Simulation summary

AgCuSe2O8 [P-1] | r2SCAN+U | first-neighbor distance r(Se–O): 1.64 angstrom | first-neighbor distance r(Cu–O): 1.93 angstrom | first-neighbor distance r(Ag–O): 2.15 angstrom